Q: What does EAM (force field) give for AuAg(001) in Imma, orthorhombic (16.2 Å thick film)?
A: The surface energy is 1.0 J/m2.

Q: What does PBEsol+D3(BJ) give for Rb2CaZn2Se2S2 in Cm, monoclinic?
A: The electron effective mass is 0.24 m_e.